Q: What does r²SCAN give for GaPt4Sc2Ge (Amm2, #38)?
A: The states at the Fermi level is 0.28 per eV per atom.

Task: estimate the r2SCAN+U result for Cu2CoSiO5 (C2/m).
Answer: magnetic moment 0.00 μB/atom